Calculated properties

MnRu3Co2 (Amm2) / SevenNet-l3i5 (machine-learned potential) / volume 13 Å³ per atom
Ti₂Rh (I4/mmm), at 2.5 GPa / DFT-r2SCAN / volume 15 Å³ per atom
C₄H₁₂F₂CuN₂₀ (P4nc) / SevenNet-l3i5+D3(BJ) (machine-learned potential) / volume 9 Å³ per atom
CsAlS₂ (Immm), at 8 GPa / DFT (LDA) / volume 22 Å³ per atom
LaYNi₄Ga₂ (P6̄m2) / WC / volume 17 Å³ per atom
Hf₂ReMn₃ (R3̄m) / DFT-r2SCAN / volume 15 Å³ per atom
Hf₅Ag₃ (P4/mmm) / BEEF-vdW / volume 21 Å³ per atom
ordered Hg₀.₅Zn₀.₅Se (Cm), Pm order with 50% unlike pairs / Stillinger-Weber (force field) / volume 25 Å³ per atom